According to DFT (PBEsol), BiBa₄Cl₅ (Immm) has an elastic Debye temperature of 166.6 K.

At the HSE06 hybrid DFT level, InPd₃ (P6₃/mmc) shows a density of states within about 0.2 eV of the Fermi level of 0.292 states/eV per atom.

At the PBEsol+SOC level, Cs2FeF5 (P4/mmm) shows a net moment of 0.00 μB/atom.

At the optB88-vdW level, Al6P2AsSb3 (P3m1) (-3% biaxial strain in the (11-20) plane) shows an energy relative to the unstrained cell of 18.57 meV/atom and a mean in-plane stress, positive in tension of -3.774 GPa.

At the DFT (PBEsol) level, ordered Zn₀.₄Cd₀.₆Se₀.₂S₀.₈ (Cm) shows a transverse speed of sound in a polycrystal of 2.133 km/s and an elastic Debye temperature of 251.0 K.

According to PET-MAD-S 1.6 (machine-learned potential), ordered Mg₀.₈₇₅Zn₀.₁₂₅ (Fm3̄m) has a lowest optical phonon at the zone centre (negative if imaginary) of 86.46 cm⁻¹.

According to PET-MAD-S 1.6 (machine-learned potential), MgB₂SiO₆ (R3̄) has a lowest optical phonon at the zone centre (negative if imaginary) of 285.4 cm⁻¹, a mean lattice thermal conductivity at 300 K of 22.39 W/(m K), a lattice thermal conductivity across the c axis at 300 K of 26.25 W/(m K), a lattice thermal conductivity along the c axis at 300 K of 14.65 W/(m K) and a mean lattice thermal conductivity at 300 K with a single isotope of each element of 23.00 W/(m K).

At the DFT (PBEsol) level, AlGa₂P₂As (Imm2) shows an energy of formation of -0.42 eV/atom.

At the r²SCAN+D3(BJ)-ATM level, ordered Sc₀.₄In₀.₂Al₀.₄N (C2/m) (remark: doubtful: it includes the strain energy of another functional's geometry) shows an energy of formation of -1.37 eV/atom.

At the r²SCAN+D3(BJ)-ATM level, Zn3CdSeS2Te (Cm) shows an energy of formation of -0.80 eV/atom.

At the MACE-MPA-0 (machine-learned potential) level, L12 AgPd₃ (-1.5% isotropic strain within the (001) plane) (remark: without LO-TO splitting) shows a top optical phonon of 187 cm-1.

According to HSE06 hybrid DFT, Ni₃Mo₂NbTi₆ (Cmmm) has a density of states within about 0.4 eV of the Fermi level of 0.706 states/eV per atom and an energy of mixing from Ti2NbNi and Ti2MoNi in the P4/mmm structure of 16.74 meV/atom.